DFT results

We ran r2SCAN meta-GGA on RbMg6(BF4)F12 (P-1) and found that its ΔH_f is -3.7 eV per atom.
When BeTe (F-43m) is calculated with r2SCAN meta-GGA, the atomic volume is 23 A^3/atom.
We ran r²SCAN+rVV10 on CsZrTe2 (R-3m) and found that its area-weighted mean surface energy from the Wulff construction is 0.38 J/m², its percentage area of the main crystallographic form in the equilibrium habit is 36 %, its flatness of the equilibrium crystal habit is 1, its elongation of the Wulff shape is 1.28, its sphericity (Wulff construction) is 0.93 and its formation energy of a 5 nm nanoparticle is -1.062 eV per atom.
We ran r2SCAN meta-GGA on the (10-1) surface plane of K2CaSnO4 (P2/c) and found that its r2SCAN-calculated energy of nondissociative adsorption of H2 is -0.10 eV.
When the (14-50) surface of Lu6Pt7Cu (R-3) is calculated with r2SCAN meta-GGA, the surface energy σ is 1.3 J/m².
We ran HSE06 hybrid DFT on Zn2Mo3O8 (P63mc) (without spin polarization) and found that its ΔH_f is -1.8 eV per atom.
When Zn2InTaO6 (R3) is calculated with r2SCAN meta-GGA, the magnetic moment is 0.0 μB/atom.
We ran G0W0@HSE06 on CsAgHfTe3 (Cmcm) (start: HSE06) and found that its smallest direct quasiparticle gap from G0W0 on top of HSE06 is 0.63 eV and its smallest vertical gap relative to the band gap E_g, both from HSE06-based G₀W₀ is 0.00 eV.
When dolomite (CaMg(CO3)2) is calculated with r2SCAN meta-GGA, the magnetic moment is 0.0 μB/atom.
We ran r2SCAN meta-GGA on the (201) surface plane of Li4Sc3Zr7Ir8Cu3Sn6Sb4 (Cm) (remark: may be polar) and found that its surface energy σ is 1.6 J/m².
When RaAc11Sb4Te8 (P-3m1) is calculated with r²SCAN+rVV10, the ΔH_f is -1.7 eV per atom.
We ran r²SCAN+rVV10 on TlCu3S2 (C2/m) and found that its shear modulus is 20 GPa and its elastic modulus is 54 GPa.
When the (111) surface of LaPd3S4 (Pm-3n) is calculated with DFT-LDA, the work function φ is 4.5 eV.
We ran r2SCAN meta-GGA on the (103) surface plane of La3CBi (Pnma) and found that its work function φ is 2.8 eV.
We ran r2SCAN meta-GGA on the (10-11) surface plane of TaGa3 (P6/mmm) and found that its work function φ is 4.4 eV.
We ran r2SCAN meta-GGA on Y4Ni17Ru3 (P-62m) (remark: the magnetic order is undecided) and found that its magnetic moment is 0.1 μB/atom.
When BiTa8Nb7O40 (Cm) is calculated with r²SCANh, the atomic volume is 18 A^3/atom.
When a neutral oxygen vacancy (V_O) in Mn8Sb16O33 (P1) is calculated with r²SCAN+U, the vacancy-induced change in total magnetic moment is 2 Bohr magnetons.
When Li7Ti16N24 (Pmmm) is calculated with r2SCAN meta-GGA, the ΔH_f is -1.6 eV per atom.
We ran r2SCAN meta-GGA on NbNiAl (F-43m) and found that its bulk modulus K is 162 GPa.
When Li6Mg6In6Te17Se (P1) is calculated with r2SCAN meta-GGA, the ΔH_f is -0.9 eV per atom.
We ran r2SCAN meta-GGA on Ta15SnGeC14 (P3m1) and found that its ρ_calc is 13.75 g/cc, its energy relative to competing phases is 39 meV atom⁻¹, its cohesion energy is 8.13 eV per atom and its density of states at the Fermi level is 0.34 per eV per atom.
When the (101) surface plane of tapiolite FeTa2O6 is calculated with r²SCAN+rVV10, the surface energy σ is 1.5 J/m².
We ran r2SCAN meta-GGA on interstitial H in MgNi3B2 (P6222) and found that its binding energy E_b of one inserted H atom is -0.69 eV, its ΔV on adding one H atom is 2.7 Å³ and its change in total magnetization of the cell upon insertion of one H atom is 0.00 Bohr magnetons.
We ran r2SCAN meta-GGA on the (101) surface of Ba2AcAlO5 (I4/mcm) (remark: perhaps lowered by a distortion) and found that its surface energy σ is 0.9 J/m².
We ran r²SCAN+rVV10 on Hf16Ta2CdGa4C12Bi4 (P-3m1) and found that its ρ_calc is 11.86 g/cc, its energy relative to competing phases is 9 meV atom⁻¹, its cohesion energy is 7.00 eV per atom and its density of states at the Fermi level is 0.24 per eV per atom.
We ran r2SCAN meta-GGA on Sc5Zr5N4 (P-3m1) and found that its atomic volume is 17 A^3/atom.
When Ti7Pt8InSi8 (F-43m) is calculated with r2SCAN meta-GGA, the area-weighted mean surface energy from the Wulff construction is 1.65 J/m², the flatness of the equilibrium crystal habit is 1, the elongation of the Wulff shape is 1 and the formation energy of a 5 nm nanoparticle is -0.708 eV per atom.
When the (112) surface plane of TiPdSi (Pnma) is calculated with r2SCAN meta-GGA, the surface energy σ is 2.0 J/m².
We ran r2SCAN meta-GGA on the (011) surface of Cu15CdZnB15S32 (P1) and found that its surface energy σ is 0.4 J/m².
When Na4RuIr3Ge4 (P-42m) is calculated with r²SCANh, the magnetic moment is 0.0 μB/atom.
We ran r2SCAN meta-GGA on LiV7O16 (P21/m) and found that its ρ_calc is 3.80 g/cc, its energy relative to competing phases is 26 meV atom⁻¹, its cohesion energy is 5.88 eV per atom and its density of states at the Fermi level is 0.08 per eV per atom.